DFT results

Task: estimate the transition-state theory on r²SCAN+rVV10 result for the reaction [C6H17N2Si]* + Hf(NMe2)4 → NMe2* + [C6H17N2Si]Hf(NMe2)3* (Hf(NMe2)4 = tetrakis(dimethylamido)hafnium) at a full inhibitor layer of bis(dimethylamino)dimethylsilane (bound by SiMe2(NMe2)2 → SiC6H17N2* + ½ H2; 1.9 per nm²) on clean Ru(0001) (surface cell area 1.57 nm², p = 10 Pa) (remark: not checked against measurements; from a constrained structure, not a true saddle; with estimated vibrations).
Answer: log10(A / s⁻¹) for the reaction from the adsorbed state at 250 °C 8.6 and log10(k/s⁻¹) from the adsorbed state at 250 °C -12.8

Q: What does transition-state theory on r²SCAN+rVV10 give for the reaction [CHO2]* + Hf(NMe2)4 → NMe2* + [CHO2]Hf(NMe2)3* (Hf(NMe2)4 = tetrakis(dimethylamido)hafnium) at a full inhibitor layer of HCOOH (bound by HCOOH → CHO2* + ½ H2; 7.4 per nm²), less one molecule per cell, on bare W(110) (1.48 nm² cell, gas at 10 Pa) (remark: not checked against measurements; an unconfirmed saddle; with estimated vibrations)?
A: The log10(A / s⁻¹) for the reaction from the adsorbed state at 250 °C is 8.5 and the log10(k/s⁻¹) from the adsorbed state at 250 °C is -8.0.

Task: estimate the transition-state theory on r²SCAN+rVV10 result for the reaction AlEt3 → C6H14Al* + H* (by C-H scission; AlEt3 = triethylaluminium) at a full inhibitor layer of aniline (bound by aniline → C6H6N* + ½ H2; 2.6 per nm²) on clean Mo(110) (surface cell area 1.54 nm², p = 10 Pa) (remark: not checked against measurements; with estimated vibrations).
Answer: log10(A / s⁻¹) for the reaction from the adsorbed state at 250 °C 13.0 and log10(k/s⁻¹) from the adsorbed state at 250 °C -8.2

Task: estimate the transition-state theory on r²SCAN+rVV10 result for the reaction N-[C6H12BO2]* + MoCl5 → N-MoCl4* + [C6H12BO2]Cl at a full inhibitor layer of pinacolborane (bound by HBpin + H* → BC6H12O2* + H2; 1.7 per nm²) on a-Si<sub>3</sub>N<sub>4</sub> surface bearing 4.3 NH<sub>2</sub> groups and 4.3 NH groups per nm² (surface cell area 1.16 nm², p = 10 Pa) (remark: not checked against measurements; its edge-sharing tetrahedra may be unusually reactive; one patch of a glass that a learned potential made; the slab has a lower form; with estimated vibrations).
Answer: log10(A / s⁻¹) for the reaction from the adsorbed state at 400 °C 11.6 and log10(k/s⁻¹) from the adsorbed state at 400 °C -4.0

Q: What does transition-state theory on r²SCAN+rVV10 give for the reaction O-[C5H15N2Si]* + HfCl4 → O-HfCl3* + [C5H15N2Si]Cl at a full inhibitor layer of tris(dimethylamino)(methyl)silane (bound by SiMe(NMe2)3 + H* → SiC5H15N2* + C2H7N; 1.4 per nm²), less one molecule per cell, on a-SiO<sub>2</sub> with an OH site density of 4.1 sites/nm² (surface cell area 1.45 nm², p = 10 Pa) (remark: not checked against measurements; one patch of a glass that a learned potential made; the slab has a lower form; with estimated vibrations)?
A: The log10(A / s⁻¹) for the reaction from the adsorbed state at 250 °C is 13.1 and the log10(k/s⁻¹) from the adsorbed state at 250 °C is -5.3.

Task: estimate the transition-state theory on r²SCAN+rVV10 result for the reaction Mo(MeCp)(CO)2(NO) → O* + C8H7MoNO2* (Mo(MeCp)(CO)2(NO) = dicarbonyl(methylcyclopentadienyl)(nitrosyl)molybdenum) at a full inhibitor layer of acetic acid (bound by AcOH → C2H3O2* + ½ H2; 5.6 per nm²) on bare TiN(100) (1.78 nm² cell, gas at 10 Pa) (remark: not checked against measurements; from a constrained structure, not a true saddle; the top may be a constrained point on the way into the layer; with estimated vibrations).
Answer: log10(A / s⁻¹) for the reaction from the adsorbed state at 250 °C 10.5 and log10(k/s⁻¹) from the adsorbed state at 250 °C -23.4

Q: What does transition-state theory on r²SCAN+rVV10 give for the reaction [C5H7O2]* + MoCl5 → Cl* + [C5H7O2]MoCl4* at a full inhibitor layer of acetylacetone (enol) (bound by Hacac + OH* → C5H7O2* + H2O; 3.6 per nm²), less one molecule per cell, on amorphous Al2O3 with 7.2 OH per nm² (1.11 nm² cell, gas at 10 Pa) (remark: not checked against measurements; an unconfirmed saddle; one patch of a glass that a learned potential made; the slab has a lower form; with estimated vibrations)?
A: The log10(A / s⁻¹) for the reaction from the adsorbed state at 400 °C is 10.3 and the log10(k/s⁻¹) from the adsorbed state at 400 °C is -1.8.

Q: What does transition-state theory on r²SCAN+rVV10 give for the reaction HfCp(NMe2)3 → Hf(C5H5)(NMe2)2* + NMe2* (HfCp(NMe2)3 = (cyclopentadienyl)tris(dimethylamido)hafnium) at a full inhibitor layer of methanesulfonic acid (bound by MeSO3H → CH3SO3* + ½ H2; 5.4 per nm²) on clean Cu(111) (surface cell area 1.48 nm², p = 10 Pa) (remark: not checked against measurements; a lower path may exist; a surface atom is drawn up, over an unknown barrier; an inhibitor lifts off the surface, over an unknown barrier; an unconfirmed saddle; includes a rearrangement of the surface; the inhibitors move aside, over an unknown barrier; the reference layer relaxed to a lower form; with estimated vibrations)?
A: The log10(A / s⁻¹) for the reaction from the adsorbed state at 250 °C is 9.8 and the log10(k/s⁻¹) from the adsorbed state at 250 °C is -6.7.

Task: estimate the transition-state theory on r²SCAN+rVV10 result for the reaction O-H* + HfI4 → O-HfI3* + HI at a full inhibitor layer of aniline (bound by aniline + OH* → C6H6N* + H2O; 4.2 per nm²), less one molecule per cell, on a-HfO<sub>2</sub> with an OH site density of 6.7 sites/nm² (surface cell area 1.19 nm², p = 10 Pa) (remark: not checked against measurements; one patch of a glass that a learned potential made; with estimated vibrations).
Answer: log10(A / s⁻¹) for the reaction from the adsorbed state at 250 °C 12.2 and log10(k/s⁻¹) from the adsorbed state at 250 °C 3.8